Simulation summary

Task: estimate the r2SCAN+rVV10 result for CsB$_5$O$_6$(OH)$_4$·2H$_2$O in No. 15.
Answer: electron m* (∥ b) 0.54 m_0, electron mass parallel to the a-axis 0.55 m_0 and electron effective mass perpendicular to the ab plane 0.63 m_0

Task: estimate the r2SCAN+rVV10 result for KCmTe$_4$ in No. 125.
Answer: electron effective mass in the ab plane 0.51 m_0 and electron effective mass along c 13 m_0

Task: estimate the r2SCAN+rVV10 result for Tl4USe4 in C2/m.
Answer: electron effective mass at 5° from the normal to the bc plane 1.6 m_0, electron m* (∥ b) 2.8 m_0 and electron effective mass at 5° from the c axis 3.7 m_0

Task: estimate the DFT-r2SCAN result for Ti$_2$K$_6$O$_7$ in No. 14.
Answer: electron effective mass at 24° from the normal to the bc plane 0.58 m_0, electron m* (∥ b) 0.59 m_0 and effective electron mass at 4° to the [10$\bar{1}$] direction 0.67 m_0